Simulation summary

CuAu-ordered copper aluminum diselenide in P-4m2 (-1.6% uniaxial strain along [110]) was studied in DFT (LDA), where its calculated smallest valence-to-conduction band gap at the same k-point equals 1.017 eV. Experiment gives unstrained CuAlSe2 (I-42d) a band gap of 2.6 eV.
sodium gallate (NaGaO2) in R-3m was studied in hybrid DFT (HSE06), where its calculated smallest valence-to-conduction band gap at the same k-point equals 2.856 eV.
Within DFT (LDA), ordered K2S0.5Se0.5 in R-3m is found to have a calculated smallest valence-to-conduction band gap at the same k-point of 1.985 eV.
silver magnesium gallium telluride (AgMg2GaTe4) in I-42m was studied in DFT (LDA), where its calculated smallest valence-to-conduction band gap at the same k-point equals 0.998 eV.